Calculated properties

Crystal; Symmetry; Case; Method; Remark; Result
(0001) face of wurtzite-structure ZnO after hydroxylation, carrying 5.6 OH bridges per nm²; -; "surface Zn atom (bonded to 3 O, and to N of the adsorbate; 1.2 Å below the adsorbate-free surface's top heavy atom) beside the adsorbed product of the step O-Ga(NMe2)2* + H2O → O-Ga(NMe2)(OH)* + HNMe2 (earlier: Ga(NMe2)3 monomer binds at O-H and loses NMe2 as HNMe2), adsorbed at a surface density of 0.92 × 10¹⁴ per cm²"; r²SCAN on r²SCAN+rVV10 geometries; "the slab has an unscreened polarization field; the product may have lower forms"; "ground-state partial charge on Zn from Bader analysis 1.25 e; net Bader charge of the core-ionized zinc atom, core-hole charge included 1.81 e"
C2H6* → C2H5* + H* on Al/Ru-terminated RuAl(110); -; -; harmonic transition-state theory on r²SCAN+rVV10//rev-vdW-DF2; "the same calculation in rev-vdW-DF2 missed its lab check on barriers; the slab's lower magnetic state isn't used"; "log10(k_f/s⁻¹) at 200 °C 6.9; log10(k_f/s⁻¹) at 300 °C 8.0; log10(k_f/s⁻¹) at 400 °C 8.7; base-10 logarithm of the per-site reverse rate constant in s⁻¹ at 300 °C and unit coverages 4.6; reactive sticking coefficient at 300 °C (log10) -2.9"
zinc-blende gallium monoarsenide; -; Si–N complex (Si_Ga–N_As), charge 0, spin 1/2, about Cs symmetry, nucleus: Ga with 1 N at 2.16 Å and 3 As at 2.50 to 2.51 Å, 3.34 Å from the atom with the most spin, mean of 2 alike; r²SCAN on HSE06 geometries; "this charge is never the stable one; probably depends on the cell's size; the isotropic part lacks core polarization; in a test radical the isotropic part was over 25% off the all-electron value"; "gallium-69 contact hyperfine constant 579 MHz; b(⁶⁹Ga) (axial hf term, A∥ = a + 2b) 6.50 MHz"
alpha-quartz silicon(IV) oxide; P3221, trigonal; substitutional P on the O site (P_O), charge +1, C1 symmetry, atom: the defect's P, with 2 Si as neighbours; PBEsol at r²SCAN's lattice; the ground state's spin is unsure; Einstein frequency along the stiffest axis (all other atoms fixed) 412 cm^-1
V-substituted InGaZnO4 (R3m, 11.1% of the Zn sublattice, 1.4×10²¹ cm⁻³); -; crystal with separate Ga and Zn layers, neutral dopants in a periodic supercell, undoped r2SCAN lattice parameters, without SOC; DFT (r2SCAN); the same calculation in HSE06 missed its lab check; "theoretical electron-induced band gap change in the pristine host (jellium model, equal carrier density) -0.002 eV; shift of the absorption edge to higher energy in the dopant-free host with the same number of extra electrons in jellium 1.354 eV; optical effective mass of the undoped host with the same number of electrons added in a jellium background 0.465 m_0; bare free-carrier plasmon energy of the impurity-free host with the same number of added electrons in jellium 2.01 eV"
substitutional O on the site of a threefold N with three Ga neighbours, near an interface of Si3N4 on polar Al0.25Ga0.75N; -; at a depth of 1.0 Å in Al0.25Ga0.75N, measured from interface 2 between its N face (000-1) and Si3N4; DFT (r2SCAN); "one site in one model; shallow levels aren't counted"; stable charge state for E_F from E_V to E_C in Al0.25Ga0.75N 0.00 e
defect complex of Cu_In and H near the interface of amorphous HfO2 on amorphous In2O3; -; 3.2 Å from interface 1 on the amorphous In2O3 side; DFT (r2SCAN); "one site in one model; one charge is only metastable; the glass itself may hold the carrier; includes a wider rearrangement of the stack; its depth differs with its charge; not checked against measurements"; E(+2/+1) − E_V, with E_V of amorphous In2O3 -0.26 eV
wurtzite GaN; P63mc; Fe on Ga's site next to O on N's site, charge 0, spin 2, about Cs symmetry, nucleus: Ga with 4 N at 1.92 to 1.96 Å, 3.09 Å from the atom with the most spin, mean of 2 alike; hybrid DFT (HSE06); the isotropic part lacks core polarization; "gallium-69 contact hyperfine constant 8.09 MHz; b(⁶⁹Ga) (axial hf term, A∥ = a + 2b) 0.71 MHz"